We ran r2SCAN on ErNiZnSi2 (space group #129) and found that its density is 7.47 g/cm³, its energy above competing phases is -4 meV/atom and its states at Fermi level is 0.26 per eV per atom.